Calculated properties

An ordered monolayer of the carboxylic acid C7HF5O2 (R-COOH → RCOO* + H*, R = pentafluorophenyl, H* on a surface anion) on bare wurtzite ZnO(10-10) (3.98 molecules per nm², 2 per cell) was studied in rev-vdW-DF2 (remark: this kind of calculation missed its lab check), where its SAM thickness (uncoated surface's top atom to molecules' top atom, H atoms excluded) equals 8.0 Å.
An In atom (bonded to 5 O; to 6 O without the defect; 3.82 Å from the defect) at interstitial H (charge +1; as a hydroxyl; nearest metals Zn at 2.5 Å, In at 2.8 Å, In at 2.9 Å, In at 3.0 Å and In at 3.0 Å) in a-In–Ga–Zn–O with cation ratio In:Ga:Zn = 10:1:1 was studied in LAK on r2SCAN geometries (remark: such values missed their lab check, which had only other elements; a learned potential made the glass; the structure isn't a minimum in HSE06; includes a lasting rearrangement of the glass; the sign means little, as η is near 1), where its ¹¹⁵In quadrupolar coupling constant C_Q equals -265 MHz.
Within RPBE on r2SCAN geometries, an interstitial sodium atom in IrO<sub>2</sub> (space group P4<sub>2</sub>/mnm, no. 136) (remark: not checked against measurements) is found to have a heat of solution of Na from bulk sodium of 1.60 eV.
An O atom (bonded to 3 Ga; 3.01 Å from the defect) at an O vacancy holding one H (charge -1; as H on metal; the missing O was bonded to 3 Ga; nearest metals Ga at 1.4 Å, Ga at 1.7 Å, Ga at 2.1 Å, Ga at 3.1 Å and Ga at 3.5 Å) in amorphous Ga2O3 was studied in LAK on r2SCAN geometries (remark: such values missed their lab check; a learned potential made the glass; metals trap two of the electrons), where its ¹⁷O quadrupole coupling constant (C_Q) equals 3.89 MHz.
Within r2SCAN on HSE06 geometries, the lanthanum-strontium pair (La<sub>Zr</sub>–Sr<sub>Hf</sub>) in ordered Hf<sub>0.5</sub>Zr<sub>0.5</sub>O<sub>2</sub> (space group Pc, no. 7) (polar orthorhombic phase, Hf and Zr in alternate (001) planes, charge 0, spin 1/2, about C1 symmetry, nucleus: Zr with 8 O at 2.03 to 2.59 Å, 2.2 Å from the atom with the most spin) (remark: the defect's images may have set the spin's place; the isotropic part is numerically unsure by about 3 MHz; the isotropic part lacks core polarization; in a test radical the isotropic part was over 25% off the all-electron value) is found to have a ⁹¹Zr isotropic hyperfine coupling constant of 11.5 MHz.
Within LAK on r2SCAN geometries, a Zn atom (bonded to 4 O; 3.60 Å from the defect) at interstitial H (charge +1; as a hydroxyl; nearest metals Zn at 2.3 Å, Zn at 2.3 Å, Zn at 2.6 Å, Zn at 2.9 Å and In at 3.0 Å) in non-crystalline In-Zn oxide of metal composition In:Zn = 1:1 (remark: such values missed their lab check; a learned potential made the glass) is found to have a QCC C_Q for Zn-67 of 27.0 MHz.
A C atom (bonded to 3 Si at 1.78 to 1.79 Å; 3.4 Å from the defect's centre; 1.2 Å into the 4H-SiC from the interface) at interstitial C (charge -1; spin moment 1 μB; 1.2 Å into the amorphous SiO2 from the interface) in a stack of SiO<sub>2</sub>/4H-SiC(1-100) stack was studied in PBEsol ΔSCF on HSE06 geometries (remark: atoms' shifts narrowly missed their lab check; one small model of the interface), where its initial-state C 1s binding energy shift relative to the same atom in the defect-free structure equals -3.26 eV and its ΔE<sub>B</sub>^final(C 1s), screening term only, vs. the same atom without the defect equals -0.34 eV.
atomic C on the Si-terminated MnP-type RhSi(011) surface (b<a<c axes, C at 1.3 atoms per nm², energetically preferred site) was studied in rev-vdW-DF2, where its frozen-host frequency of the lowest-lying of the three vibrational modes of the carbon atom equals 292 1/cm, its second lowest of the three C normal-mode frequencies in a rigid host equals 480 1/cm and its highest of the three vibrational frequencies of C (host atoms fixed) equals 774 1/cm.
Within binary-encounter-Bethe (BEB) theory on G0W0 levels//ωB97X-D3(BJ), gaseous BCl2(NMe3) (name: dichloro(trimethylamine)boron) (remark: this method missed its lab check) is found to have a peak value of the total electron ionisation cross-section Q<sub>ion</sub> of 20.7 Å².
Pt on Si's site next to interstitial Li in diamond cubic Si (space group Fd-3m) (charge 0, spin 1/2, about C1 symmetry, nucleus: Li with 9 Si at 2.44 to 2.76 Å and 1 Pt at 2.50 Å, part of the defect, 2.5 Å from the atom with the most spin) was studied in PBEsol on HSE06 geometries (remark: the ground state is unsure), where its a<sub>iso</sub>(⁷Li) equals -0.21 MHz, its ⁷Li dipolar hyperfine coupling T (A∥ = a<sub>iso</sub> + 2T) equals -0.41 MHz, its nuclear quadrupole coupling constant of lithium-7 equals 0.17 MHz and its spin-up minus spin-down electron count in the atom's Voronoi cell equals 0.014 electrons.
Ir(hfac)(CO)2 adsorbed on Ir(211) precovered with 4.4 Al per nm² (1.82 nm² cell, hfac: hexafluoroacetylacetonate) was studied in rev-vdW-DF2 (remark: it may split as it lands), where its longest intra-adsorbate C-F bond length equals 1.37 Å.
Within HSE06, Au on Sn's site in rutile SnO2 (space group P42/mnm) (charge 0, spin 1/2, about C2h symmetry, nucleus: O with 1 Au at 2.02 Å and 2 Sn at 2.09 Å, 2.02 Å from the atom with the most spin, mean of 2 alike) is found to have a ¹⁷O A-tensor eigenvalue of smallest magnitude of -12.6 MHz, a ¹⁷O principal hyperfine coupling constant (middle by magnitude) of -13.0 MHz, an oxygen-17 hyperfine interaction tensor eigenvalue farthest from zero of -24.9 MHz and a core spin-polarisation contribution to A<sub>iso</sub>(¹⁷O) of 2.74 MHz.
Al-substituted tetragonal ZrO<sub>2</sub> (P42/nmc) at 12.5% of cation sites with compensating vacancies at 3.12% of O sites, in a clustered configuration with the dopants on neighbouring sites (no external stress, supercell composition Zr<sub>28</sub>Al<sub>4</sub>O<sub>62</sub>) was studied in r2SCAN+rVV10, where its volumetric mass density equals 5.716 g/cc and its effective polar optical phonon frequency equals 241 1/cm.
The carbon-vacancy pair (C<sub>O</sub>–Va<sub>O</sub>) in alpha-Al<sub>2</sub>O<sub>3</sub> (space group R-3c, no. 167) (net magnetization 0 μB (q = +2), 1 μB (q = +1), metastable geometry for q = +1) was studied in HSE06 (remark: it has rearranged away from the named sites; a lower electronic state was found; such values missed their lab check), where its spectral width of the emission at T = 0 K (h⁺ capture, initial q = +1) equals 0.67 eV.
Within RPBE//rev-vdW-DF2, adsorbed CH<sub>3</sub> on the aluminum-terminated (001) surface of θ-phase CuAl<sub>2</sub> precovered by 6.8 iodine atoms per square nanometer (surface cell area 1.46 nm²) (remark: the same calculation in rev-vdW-DF2 missed its lab check on clean surfaces; the surface itself rearranges) is found to have an adsorption energy E<sub>ads</sub> (negative = bound) of -0.68 eV and a weakening of adsorption relative to the clean surface (positive if weaker) of 1.27 eV.
The manganese-hydrogen pair (Mn<sub>Ga</sub>–H<sub>i</sub>) in GaN (lowest formation energy configuration for each q) was studied in HSE06 (remark: not checked against measurements), where its change in charged-state formation energy at E<sub>F</sub> = VBM, q = +1, hydrostatic ΔV/V = -1.5% equals 137 meV, its change in charged-state formation energy at E<sub>F</sub> = VBM, q = +1, hydrostatic ΔV/V = +1.5% equals -135 meV, its ΔE<sub>form</sub> (-2% biaxial strain, (001) plane, q = +1, E<sub>F</sub> at VBM) equals 261 meV, its ΔE<sub>form</sub> (+2% biaxial strain, (001) plane, q = +1, E<sub>F</sub> at VBM) equals -109 meV, its strain-induced shift in formation energy for the lowest-energy defect orientation, uniaxial stress along [100], -1% strain, q = +1, E<sub>F</sub> = E<sub>VBM</sub> equals 50 meV and its strain-induced shift in formation energy for the lowest-energy defect orientation, uniaxial stress along [100], +1% strain, q = +1, E<sub>F</sub> = E<sub>VBM</sub> equals -54 meV.
Within HSE06, the aluminum-nitrogen pair (Al<sub>La</sub>–N<sub>O</sub>) in hexagonal La<sub>2</sub>O<sub>3</sub> (space group P-3m1, no. 164) (charge 0, spin 1/2, on the O site with 6 La at a mean 2.73 Å, about Cs symmetry, nucleus: La with 6 O at 2.39 to 2.74 Å and 1 N at 2.43 Å, 2.43 Å from the atom with the most spin) (remark: this charge is never the stable one; the isotropic part lacks core polarization) is found to have an isotropic part of the ¹³⁹La hyperfine tensor of 264 MHz and an anisotropic ¹³⁹La hyperfine coupling constant b (A∥ = a + 2b) of 61.4 MHz.
TS2 for Si–N bond cleavage in Si(OH)F<sub>2</sub>–NHSiH<sub>3</sub> (silicon nitride cluster model) by H<sub>2</sub>F<sub>3</sub>⁻ in water (3 further explicit waters, etchant at 1 mol/L, associative path; at this point: 2 H transfers) was studied in ωB97M-V/SMD//B3LYP-D4, where its WBI(Si–N_leaving) equals 0.61, its charge of the central Si in Knizia's intrinsic atomic orbital scheme equals 1.97 e and its IAO charge on the leaving N equals -1.08 e.
reaction of aqueous HF<sub>2</sub>⁻ with the SiF<sub>3</sub>–AsH<sub>2</sub> cluster (As-doped Si model) breaking the Si–As bond (with 3 extra explicit water molecules and 1 M etchant, via an associative route) was studied in ωB97M-V/SMD//B3LYP-D4 (remark: this method missed its lab check), where its ΔG(INT1, adduct) at 25 °C relative to separated reactants equals -8.8 kJ/mol, its Gibbs energy change from the separated reactants to transition state 2 (formation of the Si–F bond accompanied by hydrogen transfer) at 25 °C equals 10.9 kJ/mol, its free energy of intermediate 2 (an adduct) with respect to the isolated reactants at 25 °C equals -6.0 kJ/mol, its free-energy change from the separated reactants to the third transition state at 25 °C (breaking of the Si-As bond and transfer of 2 H) equals 3.7 kJ/mol and its G(product complex) − G(separated reactants) at 25 °C equals -122.3 kJ/mol.
Within r2SCAN, an O atom (bonded to 1 In and 3 Zn; 2.97 Å from the defect) at an O vacancy holding one H (charge +1; as H on metal; the missing O was bonded to 2 In and 2 Zn; nearest metals Zn at 1.8 Å, In at 2.2 Å, In at 2.2 Å, Zn at 2.9 Å and Zn at 3.5 Å) in a-In–Ga–Zn–O with cation ratio In:Ga:Zn = 5:1:3 (remark: not checked against measurements; a learned potential made the glass; without the cell's charged background, about 0.2 eV higher per unit of positive charge; with the core hole its sign may differ) is found to have an initial-state ΔBE(O 1s) vs. the O mean in the defect-free film of -0.05 eV and a defect-induced initial-state shift in the O 1s binding energy of the same atom of 0.11 eV.
wurtzite GaN with Mg on 8.33% of the cation sites and Ge on 8.33% of the cation sites (stress-free, one quasi-random Ga40Mg4Ge4N48 cell, lowest unconstrained path found for polarization reversal in 48 formula units) was studied in HSE06 on r2SCAN+rVV10 geometries (remark: not checked against measurements), where its activation barrier for ferroelectric switching equals 101.9 meV per formula unit.
Within PBEsol on HSE06 geometries, the nitrogen-nitrogen pair (N<sub>O</sub>–N<sub>O</sub>) in rutile GeO<sub>2</sub> (charge +1, spin 1/2, about C1 symmetry, nucleus: Ge with 5 O at 1.84 to 1.93 Å and 1 N at 1.93 Å, 1.93 Å from the atom with the most spin) (remark: this charge is never the stable one) is found to have a spin-up minus spin-down electron count in the atom's Voronoi cell of -0.004 electrons.
Within r2SCAN+rVV10//rev-vdW-DF2, Al(C2H5)3 adsorbed on Al-terminated RuAl(100) precovered with 1.9 chd per nm² (1.61 nm² cell, chd: 1,3-cyclohexadiene) (remark: the same calculation in rev-vdW-DF2 missed its lab check on clean surfaces; the clean surface's cell may differ in width) is found to have a weakening of adsorption relative to the clean surface (positive if weaker) of -0.05 eV.
The ligand transfer F* + AlH(CH3)2 → H* + AlF(CH3)2, which hands H to a top In atom (originally bonded to 3 O and 3 F) on fluorinated In<sub>2</sub>O<sub>3</sub>(111) surface of the bixbyite phase at a F coverage of 3.4 nm⁻² (1.78 nm² surface cell) was studied in RPBE//r2SCAN+rVV10 (remark: not checked against measurements; the reagent may bind far more strongly at the surface's O), where its initial-state adsorption energy E<sub>ads</sub> (negative values indicate binding) equals -1.39 eV.
the non-polar Pbcn phase of HfO<sub>2</sub> with 3.12% of the cations replaced by Y and 3.12% by P (cell and ions relaxed to zero stress, single Hf<sub>30</sub>YPO<sub>64</sub> SQS cell) was studied in HSE06 on r2SCAN+rVV10 geometries (remark: not checked against measurements), where its energy relative to the polar orthorhombic Pca2_1 phase equals 7.3 meV per formula unit.
Within ωB97M-V/SMD//B3LYP-D4 with no outer waters, Co(C<sub>3</sub>H<sub>4</sub>N<sub>2</sub>)<sub>2</sub>(OH)(H<sub>2</sub>O)<sub>3</sub>⁺ (aq) (octahedral, quartet, ligand bound by 2 ring N, protonated at ring N ×2; ligand, in any protonation state: pyrazole) is found to have a net atomic charge of cobalt from intrinsic atomic orbitals of 1.37 e, a mean intrinsic atomic orbital charge per pyrazole ligand of 0.08 e, a mean IAO fragment charge per aquo ligand of 0.07 e, an IAO charge on the hydroxide ligand of -0.76 e, an intrinsic atomic orbital (IAO) charge of the most positive hydrogen of 0.429 e and a spin population on Co of 2.77.
An O atom (bonded to 2 Ga and 1 Zn; 3.69 Å from the defect) at interstitial H (charge -1; as H on metal; nearest metals Zn at 1.6 Å, Ga at 1.8 Å, Zn at 2.4 Å, Ga at 3.0 Å and Zn at 3.1 Å) in non-crystalline Ga-Zn oxide of metal composition Ga:Zn = 1:1 was studied in r2SCAN (remark: such values missed their lab check; a learned potential made the glass; usually not the lowest form at this charge; the sign means little, as η is near 1), where its ¹⁷O quadrupole coupling constant (C_Q) equals 3.93 MHz and its asymmetry parameter of the nuclear quadrupole interaction equals 0.96.
Within rev-vdW-DF2, a 2-atom Sn cluster on β-Si3N4(10-10) with 4.5 NH2 and 4.5 NH per nm² (lowest form found, unreacted with the surface) (remark: the same calculation in r2SCAN+rVV10 missed its lab check; may include a change of the surface itself) is found to have an E<sub>b</sub>/n relative to isolated adatoms (positive = attractive) of 0.77 eV and a single-atom removal energy, referenced to an isolated adatom on the surface of 1.54 eV.
the gas-phase oxidative addition RhCl3 + HBr → RhHBrCl3 was studied in transition-state theory with Eckart tunneling on ωB97M-V//ωB97X-D3(BJ) (remark: this method missed its lab check on rates; a ground state's spin is unsure; needs a change of spin, so may be far slower; may be far slower at low pressure; a path in another spin may be far faster), where its base-10 logarithm of the probability of reaction per collision on the triplet surface at 100 °C in the high-pressure limit equals -14.4, its base-10 logarithm of the probability of reaction per collision on the triplet surface at 200 °C in the high-pressure limit equals -12.0, its base-10 logarithm of the probability of reaction per collision on the triplet surface at 300 °C in the high-pressure limit equals -10.4 and its base-10 logarithm of the probability of reaction per collision on the triplet surface at 400 °C in the high-pressure limit equals -9.3.
Within ωB97M-V//r2SCAN+rVV10, the reaction Zr* + 4 F* + 2 SiH4(g) → Zr vacancy + ZrH2F2(g) + 2 SiH3F(g) at a top Zr atom (originally bonded to 6 F) on ZrF<sub>4</sub> (amorphous) (1.39 nm² surface cell) (remark: r2SCAN+rVV10 missed its lab check on which materials etch; one site of one small amorphous model) is found to have a ΔE<sub>rxn</sub> per atom removed (overall reaction) of 5.13 eV.
the aqueous cleavage of the Si-Si bond of Si(SiH3)(OH)2-SiH3 (a cluster model of silicon) by HF2⁻ (4 further explicit waters, etchant at 1 mol/L, associative path) was studied in r2SCAN-D4/SMD//B3LYP-D4 (remark: this method missed its lab check), where its ΔG‡ at 25 °C (maximum rise in G from the reactants or any prior minimum) equals 45.2 kJ/mol and its log₁₀(k<sub>TST</sub>/s⁻¹) per bond (25 °C, [etchant] = 1 M) equals 4.9.
Be on B's site next to a vacancy of N in BN (space group F-43m) (charge +1, spin 1/2, about C3v symmetry, nucleus: B with 4 N at 1.55 to 1.61 Å, 2.4 Å from the atom with the most spin, mean of 3 alike) was studied in HSE06 (remark: in a test radical the isotropic part was over 25% off the all-electron value), where its principal ¹¹B hyperfine coupling constant of smallest magnitude equals 3.18 MHz, its intermediate-magnitude principal value of the ¹¹B hyperfine tensor equals 3.35 MHz, its largest-magnitude principal value of A(¹¹B) equals 5.73 MHz and its core contribution to A<sub>iso</sub>(¹¹B) equals -0.45 MHz.